(111) surface of iridium with 25% of its fcc hollows occupied by oxygen in a 2×2 superstructure, surface Ir atom (bonded to 9 Ir, and to Si of the adsorbate; 1.2 Å below the adsorbate-free surface's top heavy atom) beside reacted SiH2 (split into SiH (on Ir and O) and H (on Ir)), coverage = 0.98/nm2
functional: r2SCAN+rVV10
remark: other products may be lower
shortest Ir–Ir bond: 2.63 angstrom
max. Ir-Ir bond distance: 2.79 angstrom
Ir–Si bond length to the adsorbate: 2.35 angstrom